At the r2SCAN+rVV10 level, an atomically thin sheet of CrGe2F6 in P-1 (number of layers: 2) shows a cleavage energy of 0.22 J/m2.
At the PET-OMat-S+D3(BJ) (machine-learned potential) level, a sheet of TeSe2 in R-3m (2 layers) shows a cleavage energy of 0.33 J/m2.
According to HSE06+D3, a sheet of YAsS4 in P-1 (1 layer) has a cleavage energy of 0.18 J/m2.
At the rVV10 level, a sheet of TaWS3Se in Pm (2 layers) shows a cleavage energy of 0.50 J/m2.
At the r2SCAN+D3(BJ) level, an atomically thin sheet of CuTeSeCl in P2_1/c (1 monolayer) shows a cleavage energy of 0.36 J/m2.
According to rVV10, an atomically thin sheet of CoSeBr in Pmmn (number of layers: 2) has a cleavage energy of 0.38 J/m2.
According to r2SCAN+rVV10, an atomically thin sheet of MoSnSe4 in Cm (number of layers: 4) has a cleavage energy of 0.39 J/m2.
At the rev-vdW-DF2 level, a sheet of 2H-WS2 in P63/mmc (1 layer) shows a cleavage energy of 0.37 J/m2.
At the r2SCAN+D3(BJ) level, a sheet of Sn3Ge2S5Se5 in Cm (2 layers) shows a cleavage energy of 0.33 J/m2.
According to rVV10, an atomically thin sheet of SiSSe in P2_1/c (1 monolayer) has a cleavage energy of 0.27 J/m2.
According to rev-vdW-DF2, a sheet of HfS2Br2 in C2/m (1 layer) has a cleavage energy of 0.21 J/m2.
According to HSE06+D3, an atomically thin sheet of TlCl2Br in Cm (number of layers: 2) has a cleavage energy of 0.13 J/m2.